First-principles data

Calculations on MnFeCo2 (P2/m) (+2.4% biaxial strain in the (010) plane) with r²SCAN yield a density of states N(E) averaged over approximately E_F ± 0.2 eV of 0.452 states/eV per atom, a mean Fermi velocity ⟨v_F⟩ of 4.972 10⁵ m/s, a DOS spin polarization near E_F of -42.20 % and a largest local spin magnetic moment μ_spin of 3.409 Bohr magnetons.
Calculations on Pt2InP (Pmn2_1, orthorhombic) (uniaxial strain ε = -2% along [001]) with PBEsol yield a density of states N(E) averaged over approximately E_F ± 0.2 eV of 0.327 states/eV per atom, an E_strained − E_unstrained of 3.020 meV atom⁻¹ and a uniaxial stress σ (positive in tension) of -2.804 GPa.
With PBE+D3(BJ), we obtain for niobium disulfide (P-3m1, trigonal) a density of states N(E) averaged over approximately E_F ± 0.2 eV of 0.532 states/eV per atom and a mean Fermi velocity ⟨v_F⟩ of 4.918 10⁵ m/s.
Calculations on V3Ge (Pm-3n, cubic) (same cell size and shape as V3Sn) with PBE yield a density of states N(E) averaged over approximately E_F ± 0.2 eV of 1.540 states/eV per atom.
With WC, we obtain for Zn3PBi (Pmm2, orthorhombic) a density of states N(E) averaged over approximately E_F ± 0.2 eV of 0.249 states/eV per atom.
With PBE+U, we obtain for barium metaplumbate (Pm-3m, cubic) (same cell size and shape as BaMoO3) (remark: doubtful) a density of states N(E) averaged over approximately E_F ± 0.2 eV of 0.038 states/eV per atom.
With RPBE, we obtain for LaRhSi3 (I4mm, tetragonal) a density of states N(E) averaged over approximately E_F ± 0.2 eV of 0.368 states/eV per atom.
Calculations on La2MoN2O2 (P-6m2, hexagonal) (under 1.5 GPa pressure) with WC yield a density of states N(E) averaged over approximately E_F ± 0.2 eV of 0.281 states/eV per atom and a largest local spin magnetic moment μ_spin of 0.776 Bohr magnetons.
With PBEsol, we obtain for GaAlNSb (R3m, rhombohedral) a density of states N(E) averaged over approximately E_F ± 0.2 eV of 0.373 states/eV per atom and a mean Fermi velocity ⟨v_F⟩ of 5.577 10⁵ m/s.
Calculations on Sc2PI3 (P4/mmm, tetragonal) with BLYP yield a density of states N(E) averaged over approximately E_F ± 0.2 eV of 0.538 states/eV per atom, a Voigt–Reuss–Hill shear modulus of 24.62 GPa, an isotropic Young's modulus in the Voigt–Reuss–Hill (VRH) scheme of 61.85 GPa, a C11 of 85.72 GPa, a C12 of 25.57 GPa and a C13 of 11.42 GPa.
With WC, we obtain for KLiWCl6 (F-43m, cubic) a density of states N(E) averaged over approximately E_F ± 0.2 eV of 0.969 states/eV per atom.
With LDA, we obtain for MnPtPdNi (Pmmm, orthorhombic) a density of states N(E) averaged over approximately E_F ± 0.2 eV of 1.037 states/eV per atom, a mean Fermi velocity ⟨v_F⟩ of 2.966 10⁵ m/s, a DOS spin polarization near E_F of 18.12 % and a largest local spin magnetic moment μ_spin of 3.259 Bohr magnetons.
Calculations on InFePI (P4mm, tetragonal) with rev-vdW-DF2 yield a density of states N(E) averaged over approximately E_F ± 0.2 eV of 0.840 states/eV per atom, a mean Fermi velocity ⟨v_F⟩ of 3.461 10⁵ m/s, a DOS spin polarization near E_F of -20.29 % and a largest local spin magnetic moment μ_spin of 1.513 Bohr magnetons.
Calculations on IrCo2Pt (C2/m, monoclinic) (under biaxial strain of -1% in the (001) plane) with PBE yield a density of states N(E) averaged over approximately E_F ± 0.2 eV of 1.195 states/eV per atom, a mean Fermi velocity ⟨v_F⟩ of 3.242 10⁵ m/s, a DOS spin polarization near E_F of -31.59 % and a largest local spin magnetic moment μ_spin of 1.830 Bohr magnetons.
With LDA, we obtain for α-manganese telluride (remark: doubtful) a density of states N(E) averaged over approximately E_F ± 0.2 eV of 0.309 states/eV per atom.
Calculations on HfTaCSi (R3m) (-1.2% biaxial strain in the (0001) plane) with PBE yield a density of states N(E) averaged over approximately E_F ± 0.2 eV of 0.534 states/eV per atom, a mean Fermi velocity ⟨v_F⟩ of 4.737 10⁵ m/s, an E_strained − E_unstrained of 2.961 meV atom⁻¹ and a mean in-plane stress σ_∥ (positive = tensile) of -2.719 GPa.